* GeSi3C3Sn (space group P3m1): OFR2 average DOS within approximately ±0.4 eV of the Fermi level 0.125 states/eV per atom
* Sc-Ni-Ga compound Sc₃Ni₂Ga (space group P4/mmm): DFT (LDA) (remark: doubtful: it includes the strain energy of another functional's geometry) enthalpy of formation -0.6 eV/atom